DFT results

## As2FeNiZr4 (Pm, monoclinic)
HSE06 results
calculated band gap: 0.00 eV

## BaLaNO (Pca21, orthorhombic), (100) slab, 11.1 Å thick film
HISS results
calculated band gap: 1.65 eV

## CdO3Sb (R3, rhombohedral)
HSE06 results
calculated band gap: 2.20 eV

## GaMgN4PZn (Pc, monoclinic)
r2SCAN+D3(BJ)-ATM results
calculated band gap: 2.99 eV

## CuNi, (001) surface slab, approximately 12 Å thick, with Mn on the outermost Cu sites
PBEsol results
calculated band gap: 0.00 eV

## AlRu4Ta2Ti (P4/mmm, tetragonal), (110) slab, 8.7 Å thick film
r2SCAN results
calculated band gap: 0.00 eV

## CdHgMg3SeTe4 (P1, triclinic)
GLLB-SC results
calculated band gap: 2.54 eV

## Sc2Se, (100) surface slab, approximately 7 Å thick, with Ag on the outermost Sc sites
HSEsol results
calculated band gap: 0.00 eV

## GeTi, (001) surface slab, approximately 9 Å thick, with Zr on the outermost Ti sites
HSE06 results
calculated band gap: 0.00 eV

## MgPd2 (Pnma, orthorhombic), (001) slab, 12.2 Å thick film
HSE06 results
calculated band gap: 0.00 eV

## La3SrZn2 (P4/mmm, tetragonal), (101) slab, 7.2 Å thick film
HSE06 results
calculated band gap: 0.00 eV

## GeIn2Te (I-42d, tetragonal), (110) slab, 9.0 Å thick film
PBEsol results
calculated band gap: 0.74 eV

## Mo2NbW4 (Fmm2, orthorhombic)
r2SCAN+SOC results
calculated band gap: 0.00 eV

## GaIn3P2Sb2 (R3m, rhombohedral), (11-20) slab, 4.3 Å thick film
HSE06 results
calculated band gap: 2.03 eV

## FeSbSe (P21/c, monoclinic), (010) slab, 12.1 Å thick film
r2SCAN results
calculated band gap: 0.18 eV

## Sr2Ag2TeSBr2 (Imma)
LDA results
calculated band gap: 0.73 eV

## Gd2Si2O7 (P21/c)
PBEsol+SOC results
calculated band gap: 3.33 eV

## GaO3Sb (Cm, monoclinic)
DD-RSH-CAM results
calculated band gap: 4.63 eV

## AsBa2 (Fm-3m, cubic)
HSE06 results
calculated band gap: 0.00 eV

## zinc-blende BePo (F-43m, cubic)
HSE06 results
calculated band gap: 2.19 eV

## PbS2 (Pnnm, orthorhombic), (001) slab, 10.9 Å thick film
HISS results
calculated band gap: 1.06 eV

## C2VW (P4/mmm, tetragonal)
r2SCAN results
calculated band gap: 0.00 eV

## N8SiSn5 (R-3m, rhombohedral)
GW (G₀W₀@r2SCAN) results
calculated band gap: 1.67 eV

## Ce2Cu2In (P4/mbm, tetragonal)
HSE12s results
calculated band gap: 0.00 eV